Within transition-state theory on r2SCAN+rVV10, a lone Al adatom at a step of Cu(100) whose edge runs along a close-packed row (remark: this method missed its lab check on barriers) is found to have a rate per path of descending the step by a hop (25 °C) of 1.0 s⁻¹, a rate per path of descending the step by a hop (100 °C) of 390 s⁻¹, a rate per path of descending the step by a hop (250 °C) of 340000 s⁻¹ and a rate per path of descending the step by a hop (400 °C) of 1.4e+07 s⁻¹. a single Ir adatom at an A step (with a square microfacet) of Rh(111) was studied in transition-state theory on r2SCAN+rVV10 with PBEsol's prefactor (remark: this method missed its lab check on barriers; the adatom is metastable, as it's lower once it enters or rearranges the surface; the slab's magnetism may be an artefact), where its rate per path of descending the step by a hop (25 °C) equals 8.5 s⁻¹, its rate per path of descending the step by a hop (100 °C) equals 1600 s⁻¹, its rate per path of descending the step by a hop (250 °C) equals 640000 s⁻¹ and its rate per path of descending the step by a hop (400 °C) equals 1.8e+07 s⁻¹.